First-principles data

Formula & Space group & Case & Theory & Remark & Result & experiment \\
\hline
Ta3Nb5 & P4/mmm & - & mBEEF & - & formation energy from the elements 0.0 eV atom⁻¹ & - \\
GaAlN2 & R-3m & +2.25% uniaxial strain along [0001] & PBEsol on HSE06 bands+SOC & - & direction-averaged μ$_{e}$ at 300 K 509.8 cm²/(V s); electron mobility along the stress direction at 300 K 500.5 cm²/(V s); average μ$_{e}$ perpendicular to the stress direction at T = 300 K 514.4 cm²/(V s); hole mobility μ$_{h}$ at 300 K (averaged over directions) 31.24 cm²/(V s); hole mobility along the stress direction at 300 K 7.592 cm²/(V s); average μ$_{h}$ normal to the stress axis at 300 K 43.06 cm²/(V s) & Al0.5Ga0.5N (alloy, P63mc): electron mobility = 74 cm²/(V s) (film, 4.4e+18 carriers per cm³, n-type, Si-In co-doped); Al0.5Ga0.5N (alloy, wurtzite, P63mc): hole mobility = 2.7 cm²/(V s) (film, 2.2e+17 carriers per cm³, p-type, Mg-doped, on AlN/sapphire template) \\
trigonal SnPb$_{2}$S$_{2}$Te & P-3m1 & -1.2% uniaxial strain along [0001] & PBEsol & - & average volume per atom 27 A^3/atom & - \\
Ti3NbN4 & Pmm2 & - & GAM & - & net magnetization 0.2 Bohr magnetons per atom & - \\
monoclinic Pb$_{3}$SrO$_{4}$ & Pm & - & rVV10 & - & average volume per atom 19 A^3/atom & - \\
ZrNb2Mo & Cmmm & - & PBEsol & - & lattice parameter c 6.895 Å; theoretical density 8.637 g/cm^3; mean NN distance 2.807 Å; average nearest-neighbor distance around Zr (CN = 14) 3.112 Å & - \\
Cs2Y2MgZnSe6 & Amm2 & - & PET-MAD-S 1.6 (machine-learned potential) & - & average volume per atom 31 A^3/atom & - \\
trigonal WAl$_{2}$O$_{6}$ & P-31m & - & PBEsol & - & static k value 24 & - \\
Ti6PtAu & Pm-3 & - & r2SCAN & - & density of states N(E) averaged over approximately E$_{F}$ ± 0.2 eV 1.051 states/eV per atom & - \\
Li2MgGa & Fm-3m & - & BEEF-vdW & without LO-TO splitting & highest optical phonon frequency at Γ 430 cm⁻¹ & - \\
VTa & Cmmm & - & r2SCAN & - & calculated VBM–CBM gap 0.0 eV & - \\
Ag2CuAsTe4 & I-4 & - & MACE-MPA-0 (machine-learned potential) & - & lowest zone-centre optic mode frequency (negative when imaginary) 29.41 cm⁻¹ & - \\
monoclinic ZnAg$_{2}$SiSTe$_{3}$ & Cm & on the lattice of Ag2CdSiSTe3 & r2SCAN & - & mean NN distance 2.473 Å; mean distance between the zinc site and the 4 closest atoms 2.700 Å & - \\
hexagonal NiZrGe & P6$_{3}$mc & - & PET-OMat-S (machine-learned potential) & - & elastic tensor component C$_{44}$ 97.14 GPa; isotropic Poisson ratio (VRH) 0.255; longitudinal sound velocity v$_{l}$ (polycrystalline) 5.694 km s⁻¹; speed of sound (shear waves, polycrystal) 3.264 km s⁻¹; Debye temperature from elastic constants 427.7 K & - \\
WCoIrRh & I-4m2 & - & PBEsol & - & lowest zone-centre optic mode frequency (negative when imaginary) 142.3 cm⁻¹ & - \\
tetragonal Bi$_{4}$PbSnCd$_{2}$ & I-4 & - & LDA & - & compression modulus 39 GPa & - \\
B1 SrO & - & -0.5% uniaxial strain along [110] & mBJ & - & calculated smallest valence-to-conduction band gap at the same k-point 4.991 eV & unstrained SrO (NaCl type, Fm-3m): smallest direct gap = 5.79 eV (single crystal, 2 K, direct gap at X point) \\
monoclinic ZnLiRbS$_{2}$ & C2/c & - & PBEsol+D3(BJ) & - & calculated smallest valence-to-conduction band gap at the same k-point 2.731 eV & - \\
CuBiOTe & P4/nmm & - & HSEsol+SOC & - & average volume per atom 19 A^3/atom & - \\
monoclinic Pt$_{3}$S$_{2}$Se$_{2}$Te$_{2}$ & Cm & - & PBEsol & - & average volume per atom 21 A^3/atom & - \\
RbNa2H3 & Immm & - & LDA & without LO-TO splitting & highest optical phonon frequency at Γ 942 cm⁻¹ & - \\
rhombohedral Mg$_{3}$CaGe$_{8}$ & R-3m & - & PBEsol & - & compression modulus 55 GPa & - \\
orthorhombic SnCa$_{2}$O$_{4}$ & Pbam & -3% biaxial strain in the (001) plane & optB88-vdW & - & calculated smallest valence-to-conduction band gap at the same k-point 3.014 eV & unstrained SnCa2O4 (Pbam): band gap = 5.05 eV \\
orthorhombic Al$_{3}$Os$_{2}$Mn & Cmmm & on the lattice of MnFe2Al3 & MS1 & - & density of states N(E) averaged over approximately E$_{F}$ ± 0.4 eV 0.685 states/eV per atom; largest atomic spin magnetic moment 2.954 μB & - \\
trigonal Sc$_{2}$O$_{2}$Te & P-3m1 & - & r2SCAN & - & average volume per atom 16 A^3/atom & - \\
KGaTe2 & I4/mcm & - & HSE06 & - & calculated smallest valence-to-conduction band gap at the same k-point 1.729 eV & - \\
orthorhombic ordered Ge$_{0.25}$Si$_{0.75}$ & Pmmn & +1.5% biaxial strain in the (001) plane & Tersoff (force field) & - & E$_{strain}$ 4.106 meV per atom; avg. in-plane stress (+ = tension) 2.102 GPa & - \\
tetragonal ordered Sn$_{0.8}$Ge$_{0.2}$Te & I4 & +3.38% shear strain between [100] and [001] & PET-OMat-S (machine-learned potential) & - & lowest zone-centre optic mode frequency (negative when imaginary) 39.18 cm⁻¹ & - \\
CdHg2Zn2Te5 & R3m & - & r2SCAN+D3(BJ) & - & formation energy from the elements -0.4 eV atom⁻¹ & - \\
Cu2MgSiS4 & Pc & - & HSE06 & - & theoretical density 3.359 g/cm^3; mean NN distance 2.220 Å; lattice parameter along the a axis 6.214 Å; cell parameter along the b axis 6.545 Å; lattice parameter c 9.719 Å; ∠(a, c) of the conventional cell 129.7 deg & Cu2MgSiS4 (orthorhombic, Pmn21): density = 3.392 g/cm³ (from X-ray cell) \\
tetragonal PtS & P4$_{2}$/mmc & at 6 GPa & PET-OMat-S (machine-learned potential) & - & orientation-averaged phonon thermal conductivity at 300 K 60.24 W/mK; κ$_{lat}$ ⊥ c at 300 K 59.19 W/mK; c-axis lattice thermal conductivity at 300 K 62.34 W/mK; average lattice thermal conductivity of the isotopically pure crystal at 300 K 62.90 W/mK & - \\
triclinic Cd$_{4}$MgSe$_{4}$S & P1 & - & PET-OMAD-S+D3(BJ) (machine-learned potential) & - & compression modulus 56 GPa & - \\